baddeleyite-type HfO2, Ti-on-Hf substitution neighboring a Sr-on-Hf substitution, charge -1, spin 1/2, about C1 symmetry, nucleus: Hf with 7 O at 2.04 to 2.21 Å, 2.16 Å from the atom with the most spin / r2SCAN on HSE06 geometries (remark: this charge is never the stable one) / net spin on the atom (in its Voronoi cell): -0.006 electrons